r²SCAN+rVV10 run on ditin trisulfide (Sn2S3) [P-3m1] finished: lowest optical phonon at the zone centre (negative if imaginary) = -41.99 cm⁻¹
DFT (r2SCAN) run on GaPt2Mn [Fm-3m] finished: volume = 14.8 Å³ per atom
hybrid DFT (HSE06) run on copper aluminium disulphide (CuAlS2) [P-4m2] finished: calculated band gap = 2.78 eV [measured: CuAlS2 (I-42d): band gap 3.4 eV]
PBEsol+SOC run on Cu8Ru3Ni [P-3m1] finished: calculated band gap = 0.00 eV